Calculated properties

Q: What does DFT (r2SCAN) give for LuIrB4 in Pbam?
A: The E_form is -0.65 eV per atom.